D03 Mn$_{3}$Si | PBEsol (remark: doubtful) | D(E) averaged from about 0.4 eV below to about 0.4 eV above E$_{F}$: 0.963 states/eV per atom | electron spin polarization in an energy window around E$_{F}$: 64.54 % | maximum local spin moment: 2.206 μB; vs expt.: ordered moment 0.19 μB (DO3, for Mn, A,C site)